Computed values

crystal, symmetry, case, method, remark, result, experiment
AsClCuSc, R3m, constrained to the CuAlAsCl lattice, DFT-LDA, -, density of states within about 0.2 eV of the Fermi energy 0.719 states/eV per atom, -
manganese nickel gold antimonide Mn2NiAuSb2, R3m, -, RPBE, -, density of states within about 0.2 eV of the Fermi energy 0.260 states/eV per atom; spin polarisation of the electronic states near the Fermi level 34.86 %; maximum atom-resolved spin moment 4.024 μ_B, -
intermetallic Zr2V3W4Mo, Cmm2, uniaxial strain ε = +1% along [010], GGA-PBEsol, -, density of states within about 0.2 eV of the Fermi energy 0.951 states/eV per atom; strain energy 0.999 meV/atom; stress along the uniaxial loading direction (positive for tension) 2.103 GPa, -
BaCCo2N, Fmmm, "biaxial ε_∥ = +3%, (001) plane", DFT-LDA, -, density of states within about 0.2 eV of the Fermi energy 0.573 states/eV per atom, -
CPbSiSn, R3m, P = 4.5 GPa, rev-vdW-DF2, -, density of states within about 0.2 eV of the Fermi energy 0.311 states/eV per atom, -
intermetallic TiMo, Cmmm, -, GGA-PBE, -, density of states within about 0.2 eV of the Fermi energy 1.220 states/eV per atom; average Fermi velocity 4.374 10⁵ m/s; E − E(Pmm2) 2.84 meV/atom, -
orthorhombic GeNi, -, sheared by +4.5% between the [001] and [100] axes, GGA-PBEsol, -, density of states within about 0.2 eV of the Fermi energy 0.303 states/eV per atom; strain energy 9.842 meV/atom; τ 5.273 GPa, -
intermetallic Mn3AuZn4, Cmmm, -, DFT-LDA, -, density of states within about 0.2 eV of the Fermi energy 0.684 states/eV per atom; spin polarisation of the electronic states near the Fermi level -41.80 %; maximum atom-resolved spin moment 2.731 μ_B, -
hafnium niobium nitride HfNb3N4, R-3m, -, GGA-PBEsol, -, density of states within about 0.2 eV of the Fermi energy 0.427 states/eV per atom, -
TaCuAl2, I4/mmm, +2.25% shear strain between [100] and [001], optB86b-vdW, -, density of states within about 0.2 eV of the Fermi energy 1.100 states/eV per atom; average Fermi velocity 2.719 10⁵ m/s; strain energy 1.692 meV/atom; τ 1.578 GPa, -
MoReS4, -, sheet, DFT-LDA, -, density of states within about 0.2 eV of the Fermi energy 0.499 states/eV per atom, -
molybdenum carbide MoC, F-43m, constrained to the TaC lattice, GGA-PBE, -, density of states within about 0.2 eV of the Fermi energy 0.726 states/eV per atom, -
full-Heusler Co2ZrGa, Fm-3m, -, r²SCAN, -, density of states within about 0.2 eV of the Fermi energy 0.354 states/eV per atom; average Fermi velocity 4.009 10⁵ m/s; spin polarisation of the electronic states near the Fermi level 77.97 %; isotropic shear modulus μ (Hill approximation) 80.97 GPa; polycrystalline Young's modulus (Hill) 210.0 GPa; elastic tensor component C11 262.4 GPa, -
intermetallic SmRh2InBi, I4mm, -, GGA-PBEsol, -, density of states within about 0.2 eV of the Fermi energy 2.143 states/eV per atom; spin polarisation of the electronic states near the Fermi level 78.41 %; maximum atom-resolved spin moment 5.502 μ_B, -
FOPSb2, P4/nmm, -, GGA-PBEsol, -, density of states within about 0.2 eV of the Fermi energy 0.152 states/eV per atom, -
tantalum rhenium selenide TaReSe4, P-6m2, -, rSCAN, -, density of states within about 0.2 eV of the Fermi energy 0.714 states/eV per atom, -
Ru3CoNi4, P2/m, +3.38% shear strain between [001] and [010], GGA-PBE, -, density of states within about 0.2 eV of the Fermi energy 1.456 states/eV per atom; spin polarisation of the electronic states near the Fermi level -24.92 %; maximum atom-resolved spin moment 1.732 μ_B, -
niobium tungsten carbide NbWC, P3m1, uniaxial strain ε = +1% along [11-20], GGA-PBE, -, density of states within about 0.2 eV of the Fermi energy 0.357 states/eV per atom; average Fermi velocity 6.301 10⁵ m/s, -
Hf2TiS6, Immm, -, GGA-PBE, -, density of states within about 0.2 eV of the Fermi energy 0.447 states/eV per atom; spin polarisation of the electronic states near the Fermi level 57.57 %; maximum atom-resolved spin moment 0.280 μ_B, -
hafnium zirconium titanium nitride Hf2ZrTi2N5, I4/mmm, "biaxial ε_∥ = -1.5%, (001) plane", DFT-LDA, -, density of states within about 0.2 eV of the Fermi energy 0.365 states/eV per atom, -
titanium tin selenide TiSnSe4, -, "two-dimensional (2D) nanosheet, ε_biax = +4.8% in plane", GGA-PBEsol, doubtful, density of states within about 0.2 eV of the Fermi energy 0.355 states/eV per atom, -
2H-Ag, -, initial structure: hcp, GGA-PBEsol, -, density of states within about 0.2 eV of the Fermi energy 0.280 states/eV per atom; average Fermi velocity 13.39 10⁵ m/s; isotropic shear modulus μ (Hill approximation) 35.90 GPa; polycrystalline Young's modulus (Hill) 97.86 GPa; structural energy difference ΔE relative to the fcc phase 4.54 meV/atom; Voigt-Reuss-Hill Poisson ratio ν_VRH 0.363, "Ag (Fm-3m): Young's modulus = 78 GPa; Ag (fcc, Fm-3m): shear modulus = 29 GPa, Poisson's ratio = 0.37 (annealed)"
As2PTlZn3, P-6m2, "biaxial ε_∥ = -0.5%, (0001) plane", optB88-vdW, -, density of states within about 0.2 eV of the Fermi energy 0.441 states/eV per atom; strain energy -0.081 meV/atom; half-trace of the in-plane stress tensor (compression negative) -0.589 GPa, -
Heusler Co2FeSn, Fm-3m, -, GGA-PBEsol, "doubtful: the average over energy may be far from the value at the Fermi level itself, and can even change the other way", density of states within about 0.2 eV of the Fermi energy 1.224 states/eV per atom; average Fermi velocity 2.005 10⁵ m/s; spin polarisation of the electronic states near the Fermi level -71.84 %, -